Calculated properties

| Crystal | Symmetry | Theory | Atomic volume [Å^3/atom] |
|---|---|---|---|
| As2Te2S | R-3m | DFT (LDA) | 24 |